DFT results

compound, space group, case, functional, remark, result, observed
Mg5ZnO6, "C2/m, #12", "(100) surface, 6.3-Å-thick slab", PET-OMAD-S (machine-learned potential), -, surface energy 0.96 J/m2, -
rhombohedral molybdenum disulphide, -, "isolated sheet, 3 monolayers", HSE06@PBE, -, calculated smallest direct gap 2.087 eV, -
CdCl2-type nickel(II) chloride, "R-3m, #166", "selenium incorporated on the chlorine sublattice, doped with 12.5% selenium and biaxially strained by -4.5% in the (0001) plane", r2SCAN meta-GGA, -, net spin moment of the cell 7 μB; largest spin moment on one atom 1.568 μB, -
CoNi2Si6, Immm, -, PW91, doubtful: it includes the strain energy of another functional's geometry, energy of formation -0.38 eV/atom, -
InGaSbAs, "R3m, #160", "(11-20) surface, 8.6-Å-thick slab", PBE+D3(BJ), -, calculated smallest direct gap 0.876 eV, -
Cd6Hg2MgZnSe10, "P1, #1", -, PET-OMat-S (machine-learned potential), -, energy of mixing from Cd3HgZnSe5 and Cd3HgMgSe5 in the Cm structure 0.040 meV/atom, -
ScNbInC, P-6m2, "neutral C vacancy, 32-atom cell, from the pure elements", DFT (PBEsol), -, defect formation energy 2.89 eV, -
TaMoS2Te2, "P-6m2, #187", "selenium incorporated on the sulfur sublattice, 1 out of 8", PBE+D3(BJ), -, density of states within about 0.4 eV of the Fermi level 0.467 states/eV per atom, -
Na2TaNbO6, "R3m, #160", -, optB86b-vdW, doubtful, hole mass (harmonic mean over directions) 1.659 m_e, -
Ta2W, "Fmmm, #69", "(100) surface, 8.1-Å-thick slab", DFT-LDA, -, density of states within about 0.2 eV of the Fermi level 0.956 states/eV per atom, -
h-BN-type magnesia, -, -, DFT (PBE), -, energy of formation -2.65 eV/atom, MgO (Fm-3m): formation enthalpy = -602 kJ/mol (298 K)
3C-silicon carbide, -, "neutral lithium interstitial, 32-atom supercell, Si-rich conditions", SevenNet-0 (machine-learned potential), -, defect formation energy 1.35 eV, -
MoGeSi, "Cmmm, #65", "(010) surface, 12.1-Å-thick slab", DFT (PBE), -, calculated band gap 0.00 eV, -
C11b Cr2Al, I4/mmm, -, r2SCAN meta-GGA, -, density of states within about 0.2 eV of the Fermi level 0.771 states/eV per atom; mean Fermi velocity 3.059 10⁵ m/s, -
GaInO3, "R-3, #148", "(0001) surface, 4.7-Å-thick slab", DFT (PBEsol), -, mean distance to the nearest neighbour 1.993 Å; distance between the film's outermost nuclei 3.035 Å; shortest distance between two atoms 1.991 Å, -
GeSi2N4, "P21/m, #11", "(010) surface, 5.9-Å-thick slab", DFT (PBEsol), -, ionization energy 6.24 eV, -